{"formula": "tetragonal Co2Ga3Mn", "sg": "P4/mmm, tetragonal", "case": "pressurized to 4 GPa", "xc": "rSCAN", "net magnetization [μB/atom]": 0.41}
{"formula": "VCo3", "sg": "P63/mmc", "xc": "r²SCAN", "density of electronic states g(E) within roughly 0.4 eV on either side of the Fermi level [states/eV per atom]": 0.816}
{"formula": "Ag2SiSe3", "sg": "P21/c", "xc": "GGA-PBEsol", "atomic volume [Å³/atom]": 23.3}
{"formula": "tetragonal BeOsSi", "sg": "I4mm, tetragonal", "xc": "GGA-PBEsol", "elastic stiffness c13 [GPa]": 123.5, "elastic stiffness c33 [GPa]": 581.0, "elastic stiffness c44 [GPa]": 220.5, "Poisson's ratio (Voigt–Reuss–Hill average)": 0.189, "polycrystalline longitudinal elastic wave velocity vl [km s⁻¹]": 6.870, "transverse acoustic velocity vT in polycrystalline form [km s⁻¹]": 4.255}
{"formula": "cubic HgKRbSb", "sg": "F-43m, cubic", "xc": "LAK", "remark": "doubtful: it includes the strain energy of another functional's geometry", "total energy with respect to the P-6m2 structure [meV per atom]": 19.56}
{"formula": "hexagonal Co6Ge6U", "sg": "P6/mmm, hexagonal", "xc": "GGA-PBEsol", "remark": "doubtful", "density of electronic states g(E) within roughly 0.4 eV on either side of the Fermi level [states/eV per atom]": 0.988}
{"formula": "Ca3Au2Zn2Sb4", "sg": "P-3m1", "case": "-1.2% biaxial strain in the (0001) plane", "xc": "HSE", "computed band gap [eV]": 0.00}
{"formula": "cubic LaP", "sg": "Pm-3m, cubic", "xc": "rev-vdW-DF2", "computed band gap [eV]": 0.00}